{"formula": "hydroxylated monoclinic HfO₂(1̄11) surface (2.3 terminal OH/nm², 2.3 bridging OH/nm²)", "case": "surface O atom (bonded to 3 Hf; 1.3 Å below the surface's top heavy atom; one of 3 alike)", "xc": "HSE06 ΔSCF on r2SCAN+rVV10 geometries", "remark": "its lab check passed, but had no case like this", "O 1s core-electron binding energy (CEBE) relative to vacuum after calibration to a single measured line [eV]": 534.73, "ΔE_B(O 1s) relative to the substrate line [eV]": -0.46}
{"formula": "dried a-SiO₂ slab with a free OH coverage of 1.4 nm⁻² and strained Si exposed at the surface", "case": "surface O atom (bonded to Si, and to Hf of the adsorbate; 0.2 Å below the adsorbate-free surface's top heavy atom) beside reacted HfI4 (inserted into a surface Si-O bond), coverage 0.69 per nm²", "xc": "HSE06 ΔSCF on r2SCAN+rVV10 geometries", "remark": "its lab check passed, but had no case like this; one small patch, and a learned potential made the glass; the surface is metastable, as it has a lower form; other products may be lower", "O 1s core ionization energy (relative to the vacuum level of the surface with no adsorbate, calibrated using one experimental peak) [eV]": 537.11, "ΔE_B(O 1s) relative to the substrate line [eV]": -1.05}
{"formula": "non-crystalline Al₂O₃ carrying 7.2 OH per nm² of surface", "case": "surface O atom (bonded to 3 Al; accepting an H bond from O; 2.9 Å below the adsorbate-free surface's top heavy atom) beside reacted CF3COOH (split into C2F3O2 (on Al) and H (on O)), coverage 0.90 per nm²", "xc": "HSE06 ΔSCF on r2SCAN+rVV10 geometries", "remark": "its lab check passed, but had no case like this; one small patch, and a learned potential made the glass; the surface is metastable, as it has a lower form; other products may be lower", "O 1s core ionization energy (relative to the vacuum level of the surface with no adsorbate, calibrated using one experimental peak) [eV]": 536.24, "ΔE_B(O 1s) relative to the substrate line [eV]": 0.25}
{"formula": "hydroxyl-covered monoclinic ZrO₂(1̄11) with a bridging OH density of 4.5 × 10¹⁴ cm⁻²", "case": "surface O atom (bonded to H, O and Zr; donating an H bond to F; 0.2 Å above the adsorbate-free surface's top heavy atom) beside reacted F2 (split into 2 × F (on Zr)), coverage 0.75 per nm²", "xc": "HSE06 ΔSCF on r2SCAN+rVV10 geometries", "remark": "its lab check passed, but had no case like this; other products may be lower; less sure, as electrons probably drifted into a level that the hole pulls down", "O 1s core ionization energy (relative to the vacuum level of the surface with no adsorbate, calibrated using one experimental peak) [eV]": 538.72, "ΔE_B(O 1s) relative to the substrate line [eV]": 4.09}
{"formula": "gaseous tetramethoxysilane (Si(OMe)4)", "case": "O atom (bonded to C and Si; one of 4 alike), isolated molecule", "xc": "HSE06 ΔSCF on r2SCAN+rVV10 geometries", "O 1s core-electron binding energy (CEBE) relative to vacuum after calibration to a single measured line [eV]": 537.98, "O 1s chemical shift referenced to the oxygen atom bonded to 2 H in the free H₂O molecule [eV]": -1.92}
{"formula": "bare (0001)-oriented cobalt surface", "case": "O atom (bonded to C, and to Co of the surface; one of 3 alike) of intact adsorbed Mo(CO)6, coverage 1.19 per nm²", "xc": "r2SCAN ΔSCF on r2SCAN+rVV10 geometries", "remark": "its lab check passed, but had no case like this; at best metastable, as a reacted form is lower", "O 1s XPS peak position on a Fermi-referenced binding-energy scale calibrated with one measured line [eV]": 530.78}
{"formula": "amorphous InGaZnO4 with 6.9 OH per nm²", "case": "surface O atom (bonded to H and Ga, and to In of the adsorbate; 0.8 Å above the adsorbate-free surface's top heavy atom) beside intact adsorbed InCp, coverage 0.86 per nm²", "xc": "PBEsol ΔSCF on r2SCAN+rVV10 geometries", "remark": "its lab check passed, but had no case like this; one small patch, and a learned potential made the glass; the surface is metastable, as it has a lower form; partly dissociated, with a bond stretched by over 18%", "O 1s core ionization energy (relative to the vacuum level of the surface with no adsorbate, calibrated using one experimental peak) [eV]": 536.40, "ΔE_B(O 1s) relative to the substrate line [eV]": 1.76}
{"formula": "bare C54-TiSi2(001)", "case": "O atom (bonded to 2 H, and to Ti of the surface) of intact adsorbed H2O, coverage 0.64 per nm²", "xc": "RPBE ΔSCF on r2SCAN+rVV10 geometries", "remark": "its lab check passed, but had no case like this; the thin slab distorts; the surface is metastable, as it has a lower form", "O 1s XPS peak position on a Fermi-referenced binding-energy scale calibrated with one measured line [eV]": 534.15}
{"formula": "(2×2)-O_fcc/Ir(111) at θ_O = 0.25", "case": "O atom (bonded to 3 Ir of the surface) of reacted N2O (split into N2 (on Ir) and O (on Ir)), coverage 0.98 per nm²", "xc": "r2SCAN ΔSCF on r2SCAN+rVV10 geometries", "remark": "other products may be lower", "O 1s XPS peak position on a Fermi-referenced binding-energy scale calibrated with one measured line [eV]": 529.83}